Calculated properties

When In$_{4}$AlAs$_{3}$Sb$_{2}$ (space group #8) is calculated with PET-OMat-S (machine-learned potential), the lowest Γ-point phonon frequency excluding acoustic modes (imaginary reported as negative) is 37.33 cm-1.